Simulation summary

| crystal | symmetry | case | method | remark | result | experimental value |
|---|---|---|---|---|---|---|
| O₂_S substitutional complex in monolayer 1T-ZrS₂ without substrate | - | - | HSE06 | the defect holds the carrier little better than the perfect sheet does; the same atoms are lower as another defect; one charge is never the lowest in HSE06 (negative U); such values missed their lab check | transition level above valence band (+1/0) -0.17 eV; transition level below conduction band (+1/0) 2.23 eV; transition level relative to the vacuum level (+1/0) -7.28 eV | - |
| substitutional Sn on the W site in freestanding 2H-WSe₂ monolayer | - | - | HSE06 | such values missed their lab check | transition level above valence band (-1/-2) 1.90 eV; transition level below conduction band (-1/-2) 0.17 eV; transition level relative to the vacuum level (-1/-2) -3.57 eV | - |
| wurtzite AlN | P6₃mc | N-on-Al antisite, μ_tot(q = 0) = 0 μB, μ_tot(q = -1) = 1 μB, q = -1 in a metastable atomic configuration | HISS | this method missed its lab check | transition level above valence band (0/-1) 3.41 eV; transition level below conduction band (0/-1) 3.20 eV | - |
| single N-for-O substitution in an amorphous InGaZnO₄ model obtained by cooling at 3 K ps⁻¹ | - | oxygen position formerly bound to one zinc (1.99 Å) and two indium atoms (2.03, 2.05 Å) | HSE06 | a learned potential made the glass; not checked against measurements, and a related check on crystals missed; one site in one model | transition level above valence band (+1/-1) 1.75 eV | - |
| ZrO₂ | P4₂/nmc | Mo dopant on a Zr site | DD-RSH-CAM | less sure for a partly filled d or f shell; a charge may not be stable | transition level above valence band (0/-1) 5.45 eV; transition level below conduction band (0/-1) 1.21 eV; transition level above valence band (-1/-2) 5.68 eV; transition level below conduction band (-1/-2) 0.99 eV | - |
| Si₂N₂O | Cmc2₁ | N-on-O antisite, most stable configuration of each charge state | HSE06 | not checked against measurements | transition level above valence band (0/-1) 2.10 eV; pressure coefficient of the transition level's height above the valence band (0/-1) 7 meV/GPa; pressure coefficient of the transition level's depth below the conduction band (0/-1) 51 meV/GPa | - |
| zinc-blende SiGe | - | Se dopant on a Si site, chemically ordered alloy, total spin moment of 0 μ_B in the +2 charge state and 1 μ_B in the +1 charge state | HISS | this method missed its lab check | transition level above valence band (+2/+1) 0.65 eV; transition level below conduction band (+2/+1) 0.70 eV | - |
| substitutional Zn on the W site in freestanding 2H-WS₂ monolayer | - | - | r²SCAN+rVV10 + SOC | such values missed their lab check | transition level above valence band (-1/-2) 1.97 eV; transition level below conduction band (-1/-2) -0.26 eV; transition level relative to the vacuum level (-1/-2) -3.75 eV | - |
| cubic Y₂O₃ | Ia3̄ | Au interstitial defect | DD-RSH-CAM | a lower state may be missing; spin-orbit coupling matters here, and is left out; the carriers may be the host's own; less sure for a partly filled d or f shell; the host's gap may be too wide; the guest may have taken a host atom's site; this method missed its lab check | transition level above valence band (+1/-1) 4.57 eV; transition level below conduction band (+1/-1) 2.51 eV | - |
| beta-Si3N4 | P63/m | Os on Si's site, net spin 2 μB at charge -4 and 1 μB at charge -5, in a metastable form at charge -4 | HSE06 | one charge is never the lowest (negative U); an unsure charge correction | transition level above valence band (-4/-5) 4.12 eV; transition level below conduction band (-4/-5) 1.65 eV | - |
| diamond cubic Si | - | substitutional Mn atom, most stable configuration of each charge state | HSE06 | - | transition level above valence band (0/-1) 0.63 eV; pressure coefficient of the transition level's height above the valence band (0/-1) 2 meV/GPa; pressure coefficient of the transition level's depth below the conduction band (0/-1) -20 meV/GPa | Si (Fd-3m): defect level below the conduction band 0.43 eV (for Mn, acceptor, substitutional) |
| α-quartz SiO₂ | - | Tc dopant on a Si site, most stable configuration of each charge state | r²SCAN | the spin is unsure; not checked against measurements | transition level above valence band (+1/0) 2.82 eV; pressure coefficient of the transition level's height above the valence band (+1/0) 43 meV/GPa; pressure coefficient of the transition level's depth below the conduction band (+1/0) 50 meV/GPa | - |